Formula & Case & Method & Remark & Work function of the uncoated surface [eV] \\
\hline
(111) face of bare aluminum & ordered monolayer of the phosphonic acid C10H6F17O3P (R-PO(OH)2 → RPO3* + H2, R = 1H,1H,2H,2H-perfluorodecyl), Γ = 2.9 molecules nm⁻², 1/cell & rev-vdW-DF2 & not checked against measurements & 4.24 \\